First-principles data

When chalcopyrite CdSiAs₂ is calculated with G0W0 with the Wannier-Mott model (from r2SCAN) (remark: with the binding by the Wannier-Mott model), the theoretical Eg^opt (G0W0+BSE) is 1.48 eV and the energy of the lowest-lying direct excitonic state at the G₀W₀+BSE level is 1.48 eV. Experiment gives it a band gap of 1.55 eV (chalcopyrite, at Γ).
We ran r²SCAN on Hf₂Mn₃Ni [R-3m] and found that its shear modulus of elasticity is 92 GPa and its E is 218 GPa.
We ran r²SCAN on MnIrO₄ [Cmmm] and found that its average surface energy of the equilibrium crystal shape is 1.51 J/m², its area fraction of the dominant facet family in the Wulff shape is 38 %, its ECS flatness is 1.496, its Wulff shape elongation is 1.09, its sphericity (Wulff construction) is 0.89 and its E_f of a 5 nm nanoparticle is -1.316 eV atom⁻¹.
When Sm₂Ga₃Ge [Pmm2] is calculated with r2SCAN+rVV10, the bulk modulus B0 is 87 GPa.
When Cd2Ga2Se5 [P21] is calculated with r²SCAN, the D_calc is 5.31 g/cm3, the ΔE vs. competing phases is 8 meV per atom and the cohesion energy is 3.02 eV atom⁻¹.
When HgZn₁₅Nb₈N₂₄ [P1] is calculated with r2SCANh, the volume per atom is 12.7 Å³ per atom.
We ran r2SCAN+rVV10 on ScAl₂B₆ [P6/mmm] and found that its magnetic moment is 0.00 Bohr magnetons per atom.
We ran HSEsol on Hg₂₇AsS₂₆ [F-43m] and found that its D_calc is 7.75 g/cm3 and its ΔE vs. competing phases is 24 meV per atom.